Simulation summary

Task: estimate the r2SCAN meta-GGA result for boron at the [1-10] tilt Σ3 (111) symmetric coincidence-site-lattice grain boundary in BCC W (most stable site, one solute atom per 0.70 nm²).
Answer: shortest B-W distance from the solute 2.18 Å, Bader charge of the B solute -1.02 e and Voronoi volume of the B solute 11.9 Å³

Q: What does r2SCAN meta-GGA give for B-for-Si substitution at the (103)[010] symmetric tilt grain boundary in WSi2 with the C11b structure (most stable site, one solute atom per 1.00 nm²)?
A: The shortest B-W distance from the solute is 2.37 Å, the shortest B-Si distance from the solute is 2.39 Å, the Bader charge of the B solute is -0.66 e and the Voronoi volume of the B solute is 12.9 Å³.